First-principles data

We ran GGA-PBEsol on the (11-20) surface of trigonal NiTeSe (space group P3m1, No. 156) (slab thickness = 9.3 Å) and found that its surface energy per unit area is 0.77 J/m^2.
When the (11-20) surface of rhombohedral LuRuS2 (space group R-3m, No. 166) (slab thickness = 3.9 Å) is calculated with GGA-PBE, the mean NN distance is 2.420 angstrom, the extent of the slab's atomic coordinates along the surface normal is 2.260 angstrom and the shortest nearest-neighbor distance is 2.379 angstrom.
We ran GGA-PBEsol on the (10-10) surface of rhombohedral PdNi (space group R-3m, No. 166) (slab thickness = 6.1 Å) and found that its workfunction is 5.04 eV.
When a (110)-cut slab of CuZnO2 (approximately 8 Å in thickness, {110}-oriented in the parent tetragonal frame, germanium in place of the outermost copper) is calculated with optB88-vdW (remark: doubtful: the run may have ended in a false, metastable or unconverged electronic or spin state), the largest single-site spin moment (m_max) is 0.002 Bohr magnetons.
When the (11-20) surface of rhombohedral Fe2TeSe (space group R-3m, No. 166) (slab thickness = 3.6 Å) is calculated with GGA-PBEsol (remark: doubtful), the workfunction is 4.37 eV.
We ran GGA-PBEsol on an In dopant on a Si site (next to 2 Mo, 6 Si and 4 Ti) in orthorhombic TiMoSi2 (space group Pmm2, No. 25) (sublattice concentration 1/16) (remark: doubtful: it includes the strain energy of another functional's geometry) and found that its substitution energy is 1.68 eV.
We ran PET-OMAD-S+D3(BJ) (machine-learned potential) on a free-standing 2D crystal of bulk Janus 3R-MoSSe (4 ML) and found that its cleaving energy is 0.94 J/m^2.
We ran r²SCAN+rVV10 on a sheet of Ge2SSe (space group P21/m) (1 layer) and found that its EA is 3.28 eV.
We ran LDA on monoclinic Fe3Ni3Au2 (space group P2/m, No. 10) (remark: doubtful: the cell and its end members may not have kept one structure) and found that its ΔH_mix relative to Fe3Ni5 (P2/m) and Fe3Au5 (P2/m) is 63.46 meV per atom.
We ran LDA on rhombohedral Sn2AsI (space group R-3m, No. 166) and found that its E_form is -0.32 eV/atom.
When the (11-20) surface of ZrTiC2 (space group R-3m) (9.6 Å film) is calculated with GGA-PBE (remark: doubtful: it includes the strain energy of another functional's geometry), the surface energy per unit area is 3.25 J/m^2.
We ran HSE on an Al dopant on a Zn site in rhombohedral ScZnInO4 (space group R3m, No. 160) (sublattice concentration 1/4) and found that its calculated width of the largest electronic gap close to E_F is 3.330 eV and its calculated HOMO-LUMO gap is 0.000 eV.
When monoclinic GeHf3Si2N8 (space group Pm, No. 6) is calculated with GGA-PBEsol (remark: doubtful), the lattice parameter c is 8.262 angstrom.
When the (10-10) surface of hexagonal MnPdGe (space group P-62m, No. 189) (slab thickness = 4.0 Å) is calculated with GGA-PBE, the workfunction is 4.42 eV.
We ran PW91 on the (11-20) surface of rhombohedral Mg2AsI (space group R3m, No. 160) (slab thickness = 6.7 Å) and found that its EA is 3.59 eV.
We ran SevenNet-0 (machine-learned potential) on the (0001) surface of β-Sn3N4 (space group P63/m) (6.9 Å film) and found that its surface energy per unit area is 1.39 J/m^2.